First-principles data

Task: estimate the HSE06 result for V_Si near the SiO$_{2}$/4H-SiC(11-20) interface (3.8 Å into the 4H-SiC from interface 1, at a site bonded to 4 C) (remark: one site in one model; this method missed its lab check).
Answer: isotropic C-13 hyperfine coupling of the atom with the largest spin density, charge state -3 129.1 MHz